Crystal & Case & Theory & Remark & Log10 of the uptake rate on Mo(110) over that on bare Al2O3 (250 °C) & Log10 of the uptake rate on Mo(110) over that on bare Al2O3 (400 °C) & Log10 of the uptake rate on Mo(110) over that on bare Al2O3 (550 °C) \\
\hline
bare Mo(110) versus bare amorphous Al2O3 & initial uptake of MoF6 with no inhibitor, precursor at 10 Pa & transition-state theory on r²SCAN+rVV10 (no better than guessing on published processes) & this method missed its lab check on sticking probabilities; first steps on ideal surfaces, not a film's selectivity; one patch of a glass that a learned potential made; this approach missed its lab check on selectivity; uptake on Mo(110) may be too high; uptake on bare Al2O3 may be too high & 0.0 & 0.0 & 0.0 \\